{"compound": "TiBr4 adsorbed on Al-terminated γ-TiAl(110) precovered with 8.8 CH3 per nm²", "system": "1.37 nm² cell", "method": "RPBE//rev-vdW-DF2", "remark": "the same calculation in rev-vdW-DF2 missed its lab check on clean surfaces; the surface itself rearranges; the layer rearranges into a lower form than its reference; the search may have missed a lower arrangement of the layer; may include a further rebuilding of the surface; the layer is metastable; it binds differently on the clean surface", "change in adsorption energy relative to the clean surface (positive = weaker binding) [eV]": 1.51}
{"compound": "NO adsorbed on a (111) rhodium surface already carrying 1.9 ethylcyclopentadienyl ligands per square nanometer", "system": "slab cell with a surface area of 1.57 nm²", "method": "optB88-vdW//rev-vdW-DF2", "remark": "the same calculation in rev-vdW-DF2 missed its lab check on clean surfaces; the clean surface's cell may differ in width", "change in adsorption energy relative to the clean surface (positive = weaker binding) [eV]": -0.16}
{"compound": "Al(CH3CH(CH2)CH3)3 adsorbed on Al/Sc-terminated Al3Sc(111) precovered with 6.9 Br per nm²", "system": "slab cell with a surface area of 2.03 nm²", "method": "r2SCAN+rVV10//rev-vdW-DF2", "remark": "the same calculation in rev-vdW-DF2 missed its lab check on clean surfaces; it binds differently on the clean surface", "change in adsorption energy relative to the clean surface (positive = weaker binding) [eV]": 0.77}
{"compound": "WOCl4_ad on the Si termination of tetragonal WSi2(112) already bearing I adatoms at an areal density of 5.6 nm⁻²", "system": "slab cell with a surface area of 1.24 nm²", "method": "RPBE//rev-vdW-DF2", "remark": "the same calculation in rev-vdW-DF2 missed its lab check on clean surfaces; the surface itself rearranges; the layer rearranges into a higher form than its reference, and a lower one may exist; an adsorbed state may be short-lived; the layer has a lower arrangement that the search missed; may include a further rebuilding of the surface; the clean surface was searched harder than the layer; it binds differently on the clean surface", "change in adsorption energy relative to the clean surface (positive = weaker binding) [eV]": 2.08}
{"compound": "Al(CH3)3 on N(CH3)2-covered, Al-terminated Al3Ta(110) (N(CH3)2 coverage 3.6 nm⁻²)", "system": "slab cell with a surface area of 1.4 nm²", "method": "optB88-vdW//rev-vdW-DF2", "remark": "the same calculation in rev-vdW-DF2 missed its lab check on clean surfaces; it may split as it lands; an adsorbed state may be short-lived; it binds differently on the clean surface", "change in adsorption energy relative to the clean surface (positive = weaker binding) [eV]": 0.44}
{"compound": "SiHCl3 on CH3-covered, Si-terminated TaSi2(10-12) (CH3 coverage 7.9 nm⁻²)", "system": "slab cell with a surface area of 1.53 nm²", "method": "RPBE//rev-vdW-DF2", "remark": "the same calculation in rev-vdW-DF2 missed its lab check on clean surfaces; the surface itself rearranges; an adsorbed state may be short-lived; the layer has a lower arrangement that the search missed", "change in adsorption energy relative to the clean surface (positive = weaker binding) [eV]": -0.09}
{"compound": "Si2Cl6 adsorbed on the Ni/Si-terminated (111) surface of NiSi at an acetylacetonate precoverage of 1.9 nm⁻²", "system": "1.54 nm² cell, acac: acetylacetonate", "method": "optB88-vdW//rev-vdW-DF2", "remark": "the same calculation in rev-vdW-DF2 missed its lab check on clean surfaces; the clean surface's cell may differ in width", "change in adsorption energy relative to the clean surface (positive = weaker binding) [eV]": -0.17}
{"compound": "Al(CH3)3 adsorbed on the Mo(110) surface with 2.3 preadsorbed Cp ligands per nm²", "system": "slab cell with a surface area of 1.75 nm²", "method": "r2SCAN+rVV10//rev-vdW-DF2", "remark": "the same calculation in rev-vdW-DF2 missed its lab check on clean surfaces; an adsorbed state may be short-lived; it may split as it lands; the clean surface's cell may differ in width", "change in adsorption energy relative to the clean surface (positive = weaker binding) [eV]": 0.25}
{"compound": "SiH3SiHSiH3 adsorbed on the Si-terminated (011) surface of MnP-type RhSi (axes b < a < c) with 12.6 Si per nm² adsorbed beforehand", "system": "slab cell with a surface area of 1.58 nm²", "method": "r2SCAN+rVV10//rev-vdW-DF2", "remark": "the same calculation in rev-vdW-DF2 missed its lab check on clean surfaces; an adsorbate has partly split; the search may have missed a lower arrangement of the layer; the clean surface was searched harder than the layer", "change in adsorption energy relative to the clean surface (positive = weaker binding) [eV]": 1.11}
{"compound": "MoO2Cl2 adsorbed on Si-terminated Mo3Si(110) precovered with 7.4 CH3 per nm²", "system": "1.35 nm² cell", "method": "RPBE//rev-vdW-DF2", "remark": "the same calculation in rev-vdW-DF2 missed its lab check on clean surfaces; the surface itself rearranges; the layer rearranges into a higher form than its reference, and a lower one may exist; it may split as it lands; the layer has a lower arrangement that the search missed", "change in adsorption energy relative to the clean surface (positive = weaker binding) [eV]": 2.66}
{"compound": "HCOO* on dmpd-precovered Ru(0001) (1.3 dmpd/nm²)", "system": "1.59 nm² cell, dmpd: 2,4-dimethylpentadienyl", "method": "r2SCAN+rVV10//rev-vdW-DF2", "remark": "the same calculation in rev-vdW-DF2 missed its lab check on clean surfaces; the clean surface's cell may differ in width", "change in adsorption energy relative to the clean surface (positive = weaker binding) [eV]": -0.09}
{"compound": "AlH(CH3)2 adsorbed on Al/Ni-terminated NiAl(110) precovered with 1.2 iPr-dad per nm²", "system": "1.64 nm² cell, iPr-dad: 1,4-diisopropyl-1,4-diazabutadiene", "method": "optB88-vdW//rev-vdW-DF2", "remark": "the same calculation in rev-vdW-DF2 missed its lab check on clean surfaces; the clean surface's cell may differ in width", "change in adsorption energy relative to the clean surface (positive = weaker binding) [eV]": -0.16}
{"compound": "SiH2I2 adsorbed on Co/Si-terminated CoSi(100) precovered with 20.5 Co per nm²", "system": "1.17 nm² cell", "method": "RPBE//rev-vdW-DF2", "remark": "the same calculation in rev-vdW-DF2 missed its lab check on clean surfaces; an adsorbed state may be short-lived; it may split as it lands; an adsorbate has partly split; it binds differently on the clean surface", "change in adsorption energy relative to the clean surface (positive = weaker binding) [eV]": 1.12}
{"compound": "RhF6_ad on the mixed Al–Rh termination of RhAl(110) already covered by Rh adatoms at an areal density of 15.8 nm⁻²", "system": "slab cell with a surface area of 1.01 nm²", "method": "optB88-vdW//rev-vdW-DF2", "remark": "the same calculation in rev-vdW-DF2 missed its lab check on clean surfaces; the surface itself rearranges; the program warned about an electronic state; an adsorbed state may be short-lived; it may split as it lands; the clean surface was searched harder than the layer", "change in adsorption energy relative to the clean surface (positive = weaker binding) [eV]": 1.27}
{"compound": "Ir(cyclo[C(CH2)CHCHCHCH]) adsorbed on Ir(211) precovered with 3.7 O per nm²", "system": "1.09 nm² cell", "method": "optB88-vdW//rev-vdW-DF2", "remark": "the same calculation in rev-vdW-DF2 missed its lab check on clean surfaces; an adsorbate's ring lies on the surface, and has nearly left its metal; it binds differently on the clean surface", "change in adsorption energy relative to the clean surface (positive = weaker binding) [eV]": 0.90}
{"compound": "SiH3SiH2SiH2 adsorbed on Ru/Si-terminated CsCl-type RuSi(110) precovered with 12.3 O per nm²", "system": "0.97 nm² cell", "method": "RPBE//rev-vdW-DF2", "remark": "the same calculation in rev-vdW-DF2 missed its lab check on clean surfaces; the surface itself rearranges; the layer rearranges into a lower form than its reference; an adsorbate has partly split; the search may have missed a lower arrangement of the layer; may include a further rebuilding of the surface", "change in adsorption energy relative to the clean surface (positive = weaker binding) [eV]": 2.80}
{"compound": "SiH2I adsorbed on Si-terminated IrSi(011) (axes b < a < c) precovered with 2.5 CH2CHCH2 per nm²", "system": "1.57 nm² cell", "method": "rev-vdW-DF2", "remark": "this method missed its lab check on clean surfaces; an adsorbed state may be short-lived", "change in adsorption energy relative to the clean surface (positive = weaker binding) [eV]": 0.07}
{"compound": "Cu(P(CH3)3)Cp adsorbed on Al-terminated θ-CuAl2(001) precovered with 6.0 C2H5 per nm²", "system": "1.83 nm² cell", "method": "rev-vdW-DF2", "remark": "this method missed its lab check on clean surfaces; the search may have missed a lower arrangement of the layer; it binds differently on the clean surface", "change in adsorption energy relative to the clean surface (positive = weaker binding) [eV]": 1.19}
{"compound": "AlI3 on the Al/Ir-terminated (110) surface of IrAl at an initial PF3 coverage of 2.9 nm⁻²", "system": "slab cell with a surface area of 1.02 nm²", "method": "optB88-vdW//rev-vdW-DF2", "remark": "the same calculation in rev-vdW-DF2 missed its lab check on clean surfaces; an adsorbed state may be short-lived; it may split as it lands", "change in adsorption energy relative to the clean surface (positive = weaker binding) [eV]": 0.48}
{"compound": "MoOCl4_ad on the Si termination of tetragonal MoSi2(112) already bearing Cl adatoms at an areal density of 6.5 nm⁻²", "system": "slab cell with a surface area of 1.24 nm²", "method": "optB88-vdW//rev-vdW-DF2", "remark": "the same calculation in rev-vdW-DF2 missed its lab check on clean surfaces; the surface itself rearranges; the layer rearranges into a higher form than its reference, and a lower one may exist; an adsorbed state may be short-lived; it may split as it lands; may include a further rebuilding of the surface; it binds differently on the clean surface", "change in adsorption energy relative to the clean surface (positive = weaker binding) [eV]": 1.66}
{"compound": "Si3H8 adsorbed on Si-terminated CoSi2(111) precovered with 3.4 (EtCp) per nm²", "system": "1.49 nm² cell", "method": "r2SCAN+rVV10//rev-vdW-DF2", "remark": "the same calculation in rev-vdW-DF2 missed its lab check on clean surfaces; the layer has a lower arrangement that the search missed; the clean surface's cell may differ in width", "change in adsorption energy relative to the clean surface (positive = weaker binding) [eV]": 0.06}
{"compound": "NiCp(NO) adsorbed on Si-terminated NiSi2(111) precovered with 15.6 Ni per nm²", "system": "slab cell with a surface area of 1.15 nm²", "method": "rev-vdW-DF2", "remark": "this method missed its lab check on clean surfaces; it binds differently on the clean surface", "change in adsorption energy relative to the clean surface (positive = weaker binding) [eV]": -1.04}
{"compound": "SiH3SiH2SiH2 on Si-terminated C54 TiSi2(111) with preadsorbed C6H6 (1.7 nm⁻²)", "system": "slab cell with a surface area of 1.82 nm²", "method": "optB88-vdW//rev-vdW-DF2", "remark": "the same calculation in rev-vdW-DF2 missed its lab check on clean surfaces; an adsorbed state may be short-lived; the clean surface's cell may differ in width", "change in adsorption energy relative to the clean surface (positive = weaker binding) [eV]": -0.24}
{"compound": "SiH2Cl2 adsorbed on Ni-terminated δ-Ni2Si(100) (axes b < a < c) precovered with 13.4 Si per nm²", "system": "1.05 nm² cell", "method": "optB88-vdW//rev-vdW-DF2", "remark": "the same calculation in rev-vdW-DF2 missed its lab check on clean surfaces; it may split as it lands; it binds differently on the clean surface", "change in adsorption energy relative to the clean surface (positive = weaker binding) [eV]": 1.21}